Q: What does GGA-PBEsol give for LiAg2NbSe3S (Cm)?
A: The G_H is 9.16 GPa, the Hill Young's modulus E_H is 23.68 GPa, the Γ-point frequency of the computational cell's topmost phonon branch is 421.8 1/cm, the energy of mixing ΔE_mix (reference states: LiAg2NbSe4 and LiAg2NbS4, both in space group P-42m) is -2.085 meV atom⁻¹, the Poisson's ratio ν_H in the Hill approximation is 0.292 and the longitudinal sound velocity v_l (polycrystalline) is 2.676 km/s.

Q: What does GGA-PBEsol give for Al4P2AsSb (R3m)?
A: The G_H is 38.33 GPa, the Hill Young's modulus E_H is 97.65 GPa, the elastic constant C11 is 129.7 GPa, the elastic constant C12 is 45.32 GPa and the elastic constant C13 is 38.71 GPa.

Q: What does PET-OMat-S (machine-learned potential) give for Ba2La2InGa3Al4 (I4mm)?
A: The G_H is 17.34 GPa, the Hill Young's modulus E_H is 43.53 GPa, the elastic constant C11 is 81.34 GPa, the elastic constant C12 is 15.09 GPa, the elastic constant C13 is 22.82 GPa and the elastic constant C33 is 25.07 GPa.

Q: What does PET-OMat-S (machine-learned potential) give for Ag2Rh3Zn (P4/mmm)?
A: The G_H is 49.97 GPa, the Hill Young's modulus E_H is 134.6 GPa, the elastic constant C11 is 213.9 GPa, the elastic constant C12 is 105.7 GPa, the elastic constant C13 is 129.5 GPa and the elastic constant C33 is 166.4 GPa.

Task: estimate the vdW-DF3-opt2 result for SrMg2F6 (P-31m).
Answer: G_H 32.61 GPa, Hill Young's modulus E_H 84.73 GPa, elastic constant C11 121.3 GPa, elastic constant C12 53.40 GPa and elastic constant C13 51.45 GPa

Q: What does SevenNet-0 (machine-learned potential) give for YZnGa5 (P4/mmm)?
A: The G_H is 9.33 GPa, the Hill Young's modulus E_H is 26.47 GPa, the elastic constant C11 is 67.56 GPa, the elastic constant C12 is 49.57 GPa, the elastic constant C13 is 46.75 GPa and the elastic constant C33 is 66.55 GPa.

Task: estimate the MACE-MPA-0 (machine-learned potential) result for CsCuClBr (Cmcm).
Answer: G_H 8.16 GPa, Hill Young's modulus E_H 21.22 GPa, Poisson's ratio ν_H in the Hill approximation 0.300, longitudinal sound velocity v_l (polycrystalline) 2.667 km/s, isotropic aggregate V_S 1.425 km/s and θ_D from elastic constants 149.0 K

Task: estimate the PET-MAD-S 1.6 (machine-learned potential) result for MgAgGaSe3 (Cm).
Answer: G_H 17.33 GPa, Hill Young's modulus E_H 46.65 GPa, Poisson's ratio ν_H in the Hill approximation 0.346, longitudinal sound velocity v_l (polycrystalline) 3.922 km/s, isotropic aggregate V_S 1.905 km/s and θ_D from elastic constants 216.7 K

Task: estimate the PET-MAD-S 1.6 (machine-learned potential) result for CdSrBiAsO6 (R3).
Answer: G_H 59.98 GPa, Hill Young's modulus E_H 157.6 GPa, elastic constant C11 246.6 GPa, elastic constant C12 108.9 GPa, elastic constant C13 88.40 GPa and elastic constant C33 209.4 GPa

Task: estimate the PET-MAD-S 1.6+D3(BJ) (machine-learned potential) result for BSeF (P3m1).
Answer: G_H 24.48 GPa, Hill Young's modulus E_H 58.82 GPa, elastic constant C11 162.6 GPa, elastic constant C12 31.52 GPa, elastic constant C13 2.80 GPa and elastic constant C33 22.10 GPa

Task: estimate the PET-OMAD-S (machine-learned potential) result for TaSi5C6 (P3m1) (remark: doubtful: the cell is unstable against strain in DFT).
Answer: G_H 106.4 GPa, Hill Young's modulus E_H 272.9 GPa, elastic constant C11 418.4 GPa, elastic constant C12 102.0 GPa, elastic constant C13 93.57 GPa and elastic constant C33 465.5 GPa

Task: estimate the PET-OMAD-S (machine-learned potential) result for TaIrRhAl (I-4m2).
Answer: G_H 94.20 GPa, Hill Young's modulus E_H 250.4 GPa, elastic constant C11 314.0 GPa, elastic constant C12 222.2 GPa, elastic constant C13 188.2 GPa and elastic constant C33 372.9 GPa

Task: estimate the PET-OMAD-S (machine-learned potential) result for HfSnGe2O8 (Cmmm).
Answer: G_H 106.1 GPa, Hill Young's modulus E_H 273.1 GPa, Poisson's ratio ν_H in the Hill approximation 0.287, longitudinal sound velocity v_l (polycrystalline) 6.988 km/s, isotropic aggregate V_S 3.820 km/s and θ_D from elastic constants 572.8 K

Q: What does PET-MAD-S 1.6 (machine-learned potential) give for Nb3Mo5 (P4mm)?
A: The G_H is 69.64 GPa, the Hill Young's modulus E_H is 181.8 GPa, the elastic constant C11 is 286.4 GPa, the elastic constant C12 is 95.42 GPa, the elastic constant C13 is 92.15 GPa and the elastic constant C33 is 269.9 GPa.

Q: What does Stillinger-Weber (force field) give for Hg4STe3 (Cm)?
A: The G_H is 15.46 GPa, the Hill Young's modulus E_H is 41.79 GPa, the Γ-point frequency of the computational cell's topmost phonon branch is 318.7 1/cm, the Poisson's ratio ν_H in the Hill approximation is 0.351, the longitudinal sound velocity v_l (polycrystalline) is 2.892 km/s and the isotropic aggregate V_S is 1.384 km/s.

Task: estimate the PET-OMAD-S (machine-learned potential) result for Li7Zn (Fm-3m).
Answer: G_H 10.07 GPa, Hill Young's modulus E_H 25.86 GPa, elastic constant C11 26.32 GPa, elastic constant C12 16.78 GPa, elastic constant C44 16.52 GPa and Poisson's ratio ν_H in the Hill approximation 0.284

Task: estimate the PET-OMat-S (machine-learned potential) result for EuLaPd2Sb2 (P-3m1).
Answer: G_H 25.54 GPa, Hill Young's modulus E_H 67.60 GPa, elastic constant C11 133.8 GPa, elastic constant C12 84.69 GPa, elastic constant C13 40.24 GPa and elastic constant C33 58.38 GPa

Q: What does PET-OMat-S (machine-learned potential) give for NiRu3Cu8 (P-3m1)?
A: The G_H is 66.88 GPa, the Hill Young's modulus E_H is 177.6 GPa, the elastic constant C11 is 296.4 GPa, the elastic constant C12 is 136.5 GPa, the elastic constant C13 is 97.45 GPa and the elastic constant C33 is 292.2 GPa.

Q: What does MACE-MPA-0 (machine-learned potential) give for BaPdNiGa (R3m)?
A: The G_H is 19.67 GPa, the Hill Young's modulus E_H is 52.18 GPa, the elastic constant C11 is 99.50 GPa, the elastic constant C12 is 51.06 GPa, the elastic constant C13 is 20.45 GPa and the elastic constant C33 is 78.92 GPa.

Task: estimate the SevenNet-0 (machine-learned potential) result for Ca2ZnAsSb (Cmc21).
Answer: G_H 14.92 GPa, Hill Young's modulus E_H 39.66 GPa, Poisson's ratio ν_H in the Hill approximation 0.329, longitudinal sound velocity v_l (polycrystalline) 3.686 km/s, isotropic aggregate V_S 1.862 km/s and θ_D from elastic constants 208.7 K

Q: What does GGA-PBEsol give for In2GaAlSb4 (Amm2)?
A: The G_H is 23.92 GPa, the Hill Young's modulus E_H is 61.34 GPa, the Γ-point frequency of the computational cell's topmost phonon branch is 298.0 1/cm, the energy of mixing ΔE_mix (reference states: In3AlSb4 and Ga3AlSb4, both in space group Amm2) is 5.019 meV atom⁻¹, the Poisson's ratio ν_H in the Hill approximation is 0.282 and the Vickers hardness (empirical model) is 3.612 GPa.

Task: estimate the PET-OMAD-S+D3(BJ) (machine-learned potential) result for In2Ga2STe3 (P3m1).
Answer: G_H 18.03 GPa, Hill Young's modulus E_H 46.05 GPa, elastic constant C11 68.70 GPa, elastic constant C12 23.82 GPa, elastic constant C13 17.20 GPa and elastic constant C33 57.84 GPa

Task: estimate the GGA-PBEsol result for BaB2GeO6 (R-3).
Answer: G_H 49.61 GPa, Hill Young's modulus E_H 130.7 GPa, elastic constant C11 269.2 GPa, elastic constant C12 79.47 GPa and elastic constant C13 84.83 GPa

Q: What does GGA-PBEsol give for AsB3O6 (C2)?
A: The G_H is 35.27 GPa, the Hill Young's modulus E_H is 86.86 GPa, the Poisson's ratio ν_H in the Hill approximation is 0.231, the longitudinal sound velocity v_l (polycrystalline) is 5.716 km/s, the isotropic aggregate V_S is 3.379 km/s and the θ_D from elastic constants is 502.2 K.